Computed values

* polar orthorhombic HfO2 (space group Pca2_1), carbon replacing oxygen complexed with hydrogen in an interstitial position, charge +1, at a 3-fold site of O, C1 symmetry, local vibrational mode: the 3rd highest of 4, a bend or wag of H across its bond to C: r2SCAN meta-GGA fractional contribution of the defect's hydrogen atom to the kinetic energy of the mode 0.54, fractional contribution of the defect's carbon atom to the kinetic energy of the mode 0.41
* HCHO* → HCO* + H* on Ru(0001) at a p-cymene precoverage of 0.6 nm⁻², 1.59 nm² cell, cymene: p-cymene: harmonic transition-state theory on rev-vdW-DF2 (remark: this method missed its lab check on clean surfaces' barriers) log10 of the rate constant of the forward reaction in s⁻¹ at 200 °C 13.0, log10 of the rate constant of the forward reaction in s⁻¹ at 300 °C 13.1, log10 of the rate constant of the forward reaction in s⁻¹ at 400 °C 13.1
* isolated Al adatom at the A-type step (square microfacet) of Ni(111): transition-state theory on r²SCAN+rVV10 with RPBE's prefactor (remark: this method missed its lab check on barriers; the prefactor is assumed, and may be tenfold off) kex,down per path (T = 25 °C) 170000 s⁻¹, kex,down per path (T = 100 °C) 4.9e+06 s⁻¹, kex,down per path (T = 250 °C) 2.2e+08 s⁻¹, kex,down per path (T = 400 °C) 1.8e+09 s⁻¹
* bare Cu(110) slab, O atom (in ClMoO2; bonded to Mo, and to 2 Cu of the surface) of the adsorbed product of the step MoO2Cl2 → MoO2Cl* + Cl*, surface coverage 0.93 nm⁻²: PBEsol ΔSCF on r²SCAN+rVV10 geometries (remark: its lab check passed, but had no case like this; not fully relaxed in its magnetic state; the product may have lower forms) BE(O 1s) relative to the Fermi edge with single-line experimental calibration 530.52 eV
* amorphous In-Ga oxide (In:Ga = 3:1), In atom (bonded to 5 O; to 6 O without the defect; 2.23 Å from the defect) at an O vacancy (charge +2; the missing O was bonded to 3 In and 1 Ga; nearest metals In at 2.2 Å, Ga at 2.2 Å, In at 2.3 Å, In at 2.5 Å and In at 3.3 Å): r2SCAN meta-GGA (remark: not checked against measurements; a learned potential made the glass; the structure isn't a minimum in HSE06; without the cell's charged background, about 0.2 eV higher per unit of positive charge; with the core hole its sign may differ) initial-state ΔBE(In 1s) vs. the In mean in the defect-free film 0.25 eV, initial-state indium 1s core-electron binding energy minus that of the same atom without the defect 0.53 eV
* decomposition of surface-bound RhCl(CO)2 to surface-bound Rh(CO)2 and Cl on Si-terminated MnP-type RhSi(011) (b < a < c) bearing an I precoverage of 7.6 per nm², A = 1.58 nm²: RPBE//rev-vdW-DF2 (remark: the saddle is mainly another motion than the bond's breaking; it binds differently on the clean surface) transition-state destabilisation relative to the clean surface, both energies referenced to the gas (positive = less stable) 3.11 eV
* Hf atom inserted into amorphous Ta50N32O18, relaxation started from the biggest holes in the network, averaged over sites: r2SCAN meta-GGA (remark: a learned potential made the glass) QB(Hf) at the TS of the lowest-Ea hop 2.31 e, Bader volume of Hf at the saddle point of the lowest-barrier hop 12.0 Å3, magnetic moment on Hf at the transition state for the lowest-energy-barrier hop 0 μ_B, d_min(Hf–X), X = any atom, at the lowest-energy-barrier saddle point 2.02 angstrom
* amorphous form of Ga2O3, Ga atom (bonded to 5 O at 1.89 to 2.16 Å) (the lower in coupling of 2 such), pristine, quenched model 6: r2SCAN meta-GGA (remark: such values missed their lab check; a learned potential made the glass) ⁷¹Ga quadrupole coupling constant (C_Q) -17.5 MHz, EFG asymmetry parameter η 0.57
* Ge, gold substitutional, at the measured lattice, charge -2, spin 1/2, about Cs symmetry, nucleus: Ge with 4 Ge at 2.43 to 2.46 Å, 6.12 Å from the atom with the most spin: HSE06 hybrid DFT (remark: sensitive to the k-mesh) spin-up minus spin-down electron count in the atom's Voronoi cell 0.015 electrons, integrated s spin density inside the atomic PAW sphere 0.002 electrons, Np↑ − Np↓ in the atom's PAW sphere 0.008 electrons
* reactant complex of the gas-phase reaction MoH2Cp2 + Si(OCH3)(OSiH3)3 → MoH2(CH3O)Cp + Si(OSiH3)3(cyclo[CHCHCHCHCH]), singlet; second reactant: a molecular model of a methoxy group; surface modeled: silica: ωB97X-D3(BJ) r(Mo–C) of the scissile bond 2.23 angstrom, Mayer bond order for the molybdenum–carbon bond that undergoes cleavage in the reaction 2.48, r(Si–O) of the scissile bond 1.63 angstrom, Mayer bond order for the silicon–oxygen bond that undergoes cleavage in the reaction 1.20, Mo–O distance (bond formed in the reaction) 4.24 angstrom, Mayer bond index of the Mo-O bond that the reaction creates 0.00
* (100) face of β-ZrF4, ligand transfer F* + Zn(C2H5)2 → C2H5* + ZnF(C2H5), which hands C2H5 to a top Zr atom (originally bonded to 6 F), cell area 1.54 nm²: rev-vdW-DF2//r²SCAN+rVV10 (remark: not checked against measurements) adsorption energy before reaction (negative if bound) -0.26 eV, reaction energy from the separated reactants to the separated products 0.88 eV
* amorphous In-Ga-Zn oxide (In:Ga:Zn = 1:4:1), Ga atom (bonded to 4 O; 2.41 Å from the defect) at interstitial H (charge -1; as a hydroxyl; nearest metals Ga at 2.4 Å, In at 2.4 Å, Ga at 2.5 Å, Zn at 2.6 Å and Ga at 2.7 Å): r2SCAN meta-GGA (remark: not checked against measurements; a learned potential made the glass; metals trap two of the electrons, and in HSE06 such forms are almost never as stable as charge +1; without the cell's charged background, about 0.2 eV higher per unit of positive charge; with the core hole its sign may differ) initial-state ΔBE(Ga 1s) vs. the Ga mean in the defect-free film 0.22 eV, initial-state gallium 1s core-electron binding energy minus that of the same atom without the defect 0.00 eV